Compound	Space group	Method	Remark	Surface energy [J/m²]
(100)-oriented tetragonal InAlSe2 surface	I4/mcm	r²SCAN+rVV10	perhaps lowered by a distortion	0.31